DFT results

Be2SnSiAs4 (I-4), -0.8% biaxial strain in the (110) plane by vdW-DF-cx → volume 20.4 Å³ per atom
LiIrSe2 (No. 166), -1.5% biaxial strain in the (11-20) plane by revPBE0 → calculated smallest direct gap 2.513 eV
Sc3Br2ClI6 (No. 8) by r2SCAN+D3(BJ) → highest zone-centre vibration of the computed cell 428.9 cm⁻¹, energy of mixing from ScBrI2 and ScClI2 in the Cm structure 0.071 meV/atom
Lu2Y2GaN5 (No. 166) by PBE0 → elastic constant C33 372.9 GPa, elastic constant C44 93.89 GPa, Poisson's ratio (Hill average) 0.304, longitudinal speed of sound in a polycrystal 5.903 km/s, transverse speed of sound in a polycrystal 3.131 km/s, elastic Debye temperature 442.6 K